Calculated properties

We ran r2SCAN+rVV10 on the band of the bend of OH bonded to Si (mixed with the Si-O stretch of OH bonded to Si; motion of the slab's own bonds; 4 modes per cell) at the reacting site before the step O-H* + SiMe2(NMe2)2 → O-SiMe2(NMe2)* + HNMe2 on hydroxylated α-cristobalite SiO2(101) (single silanols, 4.9 OH/nm²) (1.6 nm² supercell) (remark: such values missed their lab check in r2SCAN+rVV10) and found that its intensity-weighted mean harmonic frequency is 959 cm^-1 and its harmonic wavenumber after deuteration (H → D) is 733 cm^-1.
We ran HSE06 at r2SCAN's lattice on interstitial B in diamond cubic Si [Fd-3m] (charge -1, C1 but nearly Cs symmetry, local vibrational mode: the 2nd highest of 3, mainly a stretch of Si-B) and found that its vibrational wavenumber in the harmonic approximation using a cell with 64 sites and a single k point is 608 cm^-1.